Computed values

At the r2SCAN with spin–orbit coupling level, BiTiSbO₆ (space group P3̄1c) shows a valence-band spin splitting of 0.00 meV, an α (VB spin splitting) of 0.00 eV Å, a conduction band spin-splitting energy of 0.00 meV and a spin-splitting parameter α of the conduction band of 0.00 eV Å.

At the DFT (r2SCAN) level, the Ni-Sn compound NiSn₂ (space group P1̄) shows a real permittivity ε′ at 633 nm of -11 and an imaginary permittivity ε″ at 633 nm of 23.